Simulation summary

| Compound | Case | Method | Remark | Result |
|---|---|---|---|---|
| decomposition of adsorbed CH2OH to adsorbed CH2 and adsorbed OH on Co/Si-terminated CoSi(100) | - | harmonic transition-state theory on rev-vdW-DF2 | this method missed its lab check on barriers | log10 of the forward rate coefficient in s⁻¹ at 200 °C 12.2; log10 of the forward rate coefficient in s⁻¹ at 300 °C 12.4; log10 of the forward rate coefficient in s⁻¹ at 400 °C 12.6; log10 of the reverse rate constant in s⁻¹ at 300 °C, per site at unit coverages 3.2 |
| clean Cu(111) surface | reaction Ta(NMe2)5 → Ta(NMe2)4* + NMe2* (Ta(NMe2)5 = pentakis(dimethylamido)tantalum) at a full inhibitor layer of butanethiol (bound by BuSH → C4H9S* + ½ H2; 6.1 per nm²), less one molecule per cell,, 1.48 nm² cell, gas at 10 Pa | transition-state theory on optB88-vdW//r2SCAN+rVV10 | not checked against measurements; a product has no bond to the surface, and might desorb; a surface atom is drawn up, over an unknown barrier; an unconfirmed saddle; the product can fall back, so it assumes a further step that takes 1 s; with estimated vibrations | log10 of the site-normalised net rate (s⁻¹) at 150 °C, parallel reactions not considered -29.6; log10 of the site-normalised net rate (s⁻¹) at 250 °C, parallel reactions not considered -26.8; log10 of the site-normalised net rate (s⁻¹) at 350 °C, parallel reactions not considered -24.9 |
| amorphous HfO2 film surface with an areal OH density of 6.7/nm² | reaction O-H* + Hf(NMe2)4 → O-Hf(NMe2)3* + HNMe2 (Hf(NMe2)4 = tetrakis(dimethylamido)hafnium) at a full inhibitor layer of aniline (bound by aniline + OH* → C6H6N* + H2O; 4.2 per nm²), less one molecule per cell,, 1.19 nm² cell | r2SCAN+rVV10 | a surface atom is drawn up, over an unknown barrier; an unconfirmed saddle; one patch of a glass that a learned potential made | length of the reacting H–N bond in the transition-state structure 1.53 angstrom; length of the reacting Hf–O bond in the transition-state structure 2.67 angstrom; length of the reacting O–H bond in the transition-state structure 1.06 angstrom; length of the reacting Hf–N bond in the transition-state structure 2.18 angstrom |
| bare CoSi2(111), ending in a Si-Co-Si trilayer | C atom (bonded to 3 H and Si; one of 3 alike) of intact adsorbed SiMe3(OMe), coverage 0.91 per nm² | RPBE ΔSCF on r2SCAN+rVV10 geometries | not checked against measurements; the hole is probably overscreened in this small cell | core-level C 1s binding-energy shift (relative to C bonded to 3 H and Si in gaseous SiMe3(OMe), after adding the adsorbate-free surface's work function) -0.26 eV |
| gas-phase dissociation MoCl5(NMe3)⁺ (in loosely held pieces) → MoCl5 + NMe3⁺ | - | ωB97M-V//ωB97X-D3(BJ) | not checked against measurements | D(0 K) 0.44 eV |
| wurtzite GaN | chlorine at the nitrogen position, charge +2, no free-carrier scattering, 1e20 defects/cm³ | r2SCAN + T-matrix and Boltzmann transport | this method missed its lab check on dopants that give free carriers; the defect's scattering is probably a little low | lattice thermal conductivity perpendicular to the c axis at 300 K 121 W m-1 K-1; lattice thermal conductivity along the c axis at 300 K 118 W m-1 K-1 |
| the (201) surface of antipolar orthorhombic (Pbca) ZrO2 | long axis a, bare, lowest termination found | r2SCAN+rVV10 | not checked against measurements | surface energy 1.76 J/m² |
| gas-phase dissociation NMe2Pr → CH3NCH2CH2CH3 + CH3 | parent molecule: N,N-dimethylpropylamine | B2GP-PLYP-D3(BJ)//ωB97X-D3(BJ) | not checked against measurements | bond dissociation energy D_0 3.17 eV |
| glassy InGaZnO4 | O atom (bonded to 1 In and 2 Zn; to 1 In, 1 Ga and 2 Zn without the defect; 3.49 Å from the defect) at interstitial H (charge +1; as a hydroxyl; nearest metals Ga at 2.4 Å, Zn at 2.6 Å, Ga at 2.6 Å, Ga at 3.1 Å and Zn at 3.1 Å) | DFT-r2SCAN | not checked against measurements; a learned potential made the glass; without the cell's charged background, about 0.2 eV higher per unit of positive charge; with the core hole its sign may differ | initial-state chemical shift of the O 1s binding energy from its mean in the defect-free film -0.24 eV; O 1s BE shift (initial state only, same atom, defective minus pristine) -0.15 eV |
| (010) surface of antipolar orthorhombic (Pbca) Hf0.5Zr0.5O2 | long axis a, with water at a chemical potential of -1.0 eV from a free molecule's energy at 0 K, lowest termination found | r2SCAN+rVV10 | not checked against measurements | water coverage 3.9 H2O per nm² |
| wurtzite AlN with La on 16.7% of the cation sites | (0001) film at 0% biaxial strain, one quasi-random Al40La8N48 cell, lowest unconstrained path found for polarization reversal in 48 formula units | DFT-r2SCAN | not checked against measurements | activation barrier for ferroelectric switching 40.5 meV per formula unit |
| clean MgO(100) | etch step CF3I(g) → CF3 (on 2 Mg and 1 O) + I (on 2 Mg) (CF3I breaking its C-I bond), 1.41 nm² cell | transition-state theory on RPBE//r2SCAN+rVV10 | not checked against measurements; a lower path may exist | log₁₀ of the barrier-crossing rate (s⁻¹ per free site) from the gas phase at 25 °C and 1 Torr -42.0; log₁₀ of the barrier-crossing rate (s⁻¹ per free site) from the gas phase at 250 °C and 1 Torr -23.4; log₁₀ of the barrier-crossing rate (s⁻¹ per free site) from the gas phase at 600 °C and 1 Torr -13.3 |